First-principles data

a fit to the RPA's screening (on r2SCAN's bands) gives Mg₂PbI₆ in No. 164 a screening wave vector of 1.17 Å⁻¹.